DFT results

## the third intermediate in the aqueous cleavage of the Si-N bond of SiF-NH at a corner of the cage Si4(NH)6, whose other corners bear H (a cluster model of silicon nitride) by F⁻, 3 further explicit waters, etchant at 1 mol/L, associative path; at this point: adduct
B3LYP-D4/C-PCM results
Si–N_LG distance (LG: leaving group): 2.030 Å

## product complex of the gas-phase reaction Si(CH3)2(N(CH3)2)2 + Si(OH)3(Si(OH)3) → Si(CH3)2(N(CH3)2)(Si(OH)3) + Si(OH)3(N(CH3)2), singlet; second reactant: a molecular model of an oxygen vacancy, which is an Si-Si bond; surface modeled: silica
ωB97X-D3(BJ) results
silicon–nitrogen distance for the bond that the reaction cleaves: 4.86 Å
Si-N MBO (bond broken on reaction): 0.00
length of the Si-Si bond cleaved in the reaction: 4.08 Å
Mayer BO for the Si-Si bond that undergoes cleavage: 0.00
interatomic distance for the Si-Si bond made in the reaction: 2.33 Å
bond order (Mayer) of the Si-Si bond created by the reaction: 0.89

## the second intermediate in the aqueous cleavage of the Si-N bond of SiF3-NHSiF3 (a cluster model of silicon nitride) by HF, 3 further explicit waters, etchant at 1 mol/L, associative path; at this point: adduct
B3LYP-D4/C-PCM results
Si–N_LG distance (LG: leaving group): 1.793 Å
interatomic distance between Si and O in the new bond: 1.996 Å
angle subtended at the central atom by the added group and the leaving group: 88 deg

## seventh intermediate in the aqueous cleavage of the Si-N bond of SiF2-NH in the ring SiF2NH(SiH2NH)3 (a cluster model of silicon nitride) by water (helped by H3PO4), 3 further explicit waters, etchant at 1 mol/L, associative path; at this point: adduct
B3LYP-D4/C-PCM results
Si–N_LG distance (LG: leaving group): 1.836 Å
interatomic distance between Si and O in the new bond: 1.644 Å
angle subtended at the central atom by the added group and the leaving group: 122 deg

## first intermediate in the aqueous cleavage of the Si-N bond of Si(NHSiH3)(NH2)2-NH2 (a cluster model of silicon nitride) by HO2⁻ (keeping its O-O bond), 3 further explicit waters, etchant at 1 mol/L, associative path; at this point: adduct
B3LYP-D4/C-PCM results
Si–N_LG distance (LG: leaving group): 1.839 Å
interatomic distance between Si and O in the new bond: 1.923 Å
angle subtended at the central atom by the added group and the leaving group: 174 deg

## TS4 of Si-N bond breaking in Si(NH$_2$)$_3$-NH$_2$ (SiN_x cluster model) by H$_3$PO$_4$ in water, 4 further explicit waters, etchant at 1 mol/L, associative path; at this point: Si-O forms
B3LYP-D4/C-PCM results
Si–N_LG distance (LG: leaving group): 1.908 Å
absolute value of the imaginary frequency: 107 cm-1
r(Si–O, forming): 2.517 Å
angle of the bond being formed to the leaving-group bond: 73 deg

## second intermediate in the aqueous cleavage of the Si-N bond of Si(NHSiH3)(OH)2-NHSiH3 (a cluster model of silicon nitride) by two HF, 3 further explicit waters, etchant at 1 mol/L, its parts already together, associative path; at this point: adduct
B3LYP-D4/C-PCM results
Si–N_LG distance (LG: leaving group): 1.977 Å
interatomic distance between Si and F in the new bond: 1.717 Å
angle subtended at the central atom by the added group and the leaving group: 177 deg

## TS2 for Si–N bond cleavage in Si(CH$_3$)(OH)$_2$-NHSiH$_3$ (SiCN cluster model) by aqueous H$_2$F$_3$⁻, 3 further explicit waters, etchant at 1 mol/L, associative path; at this point: Si-N breaks
B3LYP-D4/C-PCM results
Si–N_LG distance (LG: leaving group): 2.440 Å
absolute value of the imaginary frequency: 136 cm-1

## third intermediate in the aqueous cleavage of the Si-N bond of SiF3-NHBH2 (a cluster model of SiBN) by water (helped by H3PO4), 3 further explicit waters, etchant at 1 mol/L, associative path; at this point: adduct
B3LYP-D4/C-PCM results
Si–N_LG distance (LG: leaving group): 2.013 Å
interatomic distance between Si and O in the new bond: 1.653 Å
angle subtended at the central atom by the added group and the leaving group: 87 deg

## intermediate in the aqueous cleavage of the Si-N bond of Si(SiH3)3-NHSiH3 (a cluster model of silicon-rich nitride) by acid hydrolysis with H3O⁺, 3 further explicit waters, etchant at 1 mol/L, associative path; at this point: adduct
B3LYP-D4/C-PCM results
Si–N_LG distance (LG: leaving group): 2.112 Å
interatomic distance between Si and O in the new bond: 2.057 Å
angle subtended at the central atom by the added group and the leaving group: 178 deg

## TS2 for Si–N bond cleavage in Si(NH$_2$)$_2$(OH)–NHSiH$_3$ (silicon nitride cluster model) by HF$_2$⁻ in water, 4 further explicit waters, etchant at 1 mol/L, associative path; at this point: H transfer
B3LYP-D4/C-PCM results
Si–N_LG distance (LG: leaving group): 1.819 Å
absolute value of the imaginary frequency: 311 cm-1

## product complex of the gas-phase ligand exchange Ru(Me-amd)2(CO)2 + SiH(CH3)3 → RuH(Me-amd)(CO)2 + Si(CH3)3(N(C(CH3)(NCH3))(CH3)), singlet; Me-amd: N,N'-dimethylacetamidinate
ωB97X-D3(BJ) results
Si–N separation for the bond created by the reaction: 1.77 Å
Si-N Mayer bond order (bond formed by the reaction): 0.92